| Crystal | Space group | Case | Functional | Remark | Volume [Å³/atom] |
|---|---|---|---|---|---|
| C9H8BrNS | P-1 | at 0.5 GPa | r²SCAN+D3(BJ) | doubtful: the cells may differ in a second way, such as a distortion that only some of them made, so their differences needn't come from the stated change | 10.4 |
| HfMo2Se8 | P-3m1 | - | rev-vdW-DF2 | - | 28.1 |
| Ba2SrGaO | P4/mmm | - | HSE | - | 30.6 |
| K2PdO2 | Immm | - | BEEF-vdW | - | 17.4 |